{"formula": "Sr2Hf2ZrO8", "sg": "C2/m, No. 12", "xc": "hybrid DFT (HSE06)", "average volume per atom [Å^3/atom]": 15}
{"formula": "Ag2GaBSeS3", "sg": "P1", "xc": "hybrid DFT (HSE06)", "highest Γ-point phonon frequency of the simulation cell [cm^-1]": 640.3, "excess enthalpy over a mechanical mixture of I-4 Ag2GaBS4 and I-4 Ag2GaBSe4 [meV/atom]": 2.271}
{"formula": "VNbC", "sg": "R3m, No. 160", "xc": "DFT (PBEsol)", "remark": "doubtful: the cell is unstable against strain in DFT", "second-order elastic constant C11 [GPa]": 344.8, "second-order elastic constant C12 [GPa]": 117.9, "second-order elastic constant C13 [GPa]": 166.8, "second-order elastic constant C33 [GPa]": 301.1, "second-order elastic constant C44 [GPa]": -50.38}
{"formula": "TiFeNiAl", "sg": "F-43m", "xc": "DFT (PBEsol)", "total magnetic moment per atom [μB/atom]": 0.1}
{"formula": "TaMn2", "sg": "I4/mmm, No. 139", "xc": "hybrid DFT (HSE06)", "DOS near E_F (about ±0.2 eV) [states/eV per atom]": 0.620, "average v_F [10⁵ m/s]": 3.918}
{"formula": "MoSi", "sg": "Cmcm, No. 63", "xc": "DFT (r2SCAN)", "electron-phonon resistivity at 300 K [μΩ-cm]": 21}
{"formula": "Sc3Ru2Au", "sg": "P4/mmm", "xc": "DFT (PBEsol)", "average volume per atom [Å^3/atom]": 17}
{"formula": "ScZr2PdCu2Al3", "sg": "Amm2, No. 38", "xc": "DFT (PBEsol)", "frequency of the lowest Γ-point optical mode (negative values denote imaginary frequencies) [cm^-1]": 127.6, "electron-phonon coupling strength λ": 0.388, "electron MFP at 300 K [nm]": 3.759}
{"formula": "B3 AlP", "xc": "PET-OMAD-S (machine-learned potential)", "average volume per atom [Å^3/atom]": 20}
{"formula": "La2AuZn", "sg": "Pm, No. 6", "xc": "MACE-MPA-0 (machine-learned potential)", "remark": "doubtful", "Voigt–Reuss–Hill shear modulus [GPa]": 11.44, "VRH Young's modulus [GPa]": 31.88, "ν (Hill average)": 0.394, "v_L (polycrystal) [km s⁻¹]": 2.839, "isotropic aggregate V_S [km s⁻¹]": 1.189, "Θ_D (elastic) [K]": 132.3}
{"formula": "P3Cl", "sg": "Cmc21, No. 36", "xc": "vdW-DF3-opt2", "average volume per atom [Å^3/atom]": 20}
{"formula": "ZrCo4Sn", "sg": "F-43m", "xc": "hybrid DFT (HSE06)", "E_f [eV per atom]": -0.3}
{"formula": "AgAlB4", "sg": "Immm", "xc": "DFT (PBEsol)", "E_f [eV per atom]": 0.3}
{"formula": "ordered Sn0.25Si0.75", "sg": "Cm, No. 8", "case": "ε_biax = -1.5% in the (001) plane", "xc": "DFT (r2SCAN)", "frequency of the lowest Γ-point optical mode (negative values denote imaginary frequencies) [cm^-1]": 57.54}
{"formula": "NiBi2", "sg": "C2/m, No. 12", "case": "1.5 GPa", "xc": "DFT (LDA)", "DOS near E_F (about ±0.2 eV) [states/eV per atom]": 0.459}
{"formula": "C54 TiGe2", "case": "ε_biax = +0.5% in the (001) plane", "xc": "DFT (PBEsol)", "frequency of the lowest Γ-point optical mode (negative values denote imaginary frequencies) [cm^-1]": 91.62}
{"formula": "ordered Mg0.75Hg0.25O", "sg": "Imm2, No. 44", "xc": "rMS-RPBEl", "remark": "doubtful: it includes the strain energy of another functional's geometry", "E_f [eV per atom]": -1.8}
{"formula": "RbTlHgS2", "sg": "P2/c, No. 13", "xc": "optB88-vdW", "electron band mass [m0]": 0.42}
{"formula": "MgLaNi2Bi2", "sg": "P-3m1, No. 164", "xc": "SevenNet-0 (machine-learned potential)", "remark": "doubtful: it relaxed to a cell whose proportions differ from the given one's by over 8%", "Voigt–Reuss–Hill shear modulus [GPa]": 20.45, "VRH Young's modulus [GPa]": 55.55, "second-order elastic constant C11 [GPa]": 101.5, "second-order elastic constant C12 [GPa]": 42.13, "second-order elastic constant C13 [GPa]": 55.06, "second-order elastic constant C33 [GPa]": 81.49}
{"formula": "AuNi7", "sg": "Fm-3m, No. 225", "xc": "DFT (PBEsol)", "frequency of the lowest Γ-point optical mode (negative values denote imaginary frequencies) [cm^-1]": 104.7}
{"formula": "Al2In2N2PAs", "sg": "P1, No. 1", "xc": "DFT (PBEsol)", "average volume per atom [Å^3/atom]": 17}
{"formula": "CaWF6", "sg": "P312, No. 149", "xc": "PET-MAD-S 1.6 (machine-learned potential)", "second-order elastic constant C44 [GPa]": 30.04, "ν (Hill average)": 0.330, "v_L (polycrystal) [km s⁻¹]": 3.311, "isotropic aggregate V_S [km s⁻¹]": 1.670, "Θ_D (elastic) [K]": 224.5}
{"formula": "Ca2SnF8", "sg": "C2/m, No. 12", "xc": "DFT (PBEsol)", "electron band mass [m0]": 0.76}
{"formula": "Ir2AuZn4", "sg": "Cmmm, No. 65", "xc": "WC", "DOS near E_F (about ±0.2 eV) [states/eV per atom]": 0.272}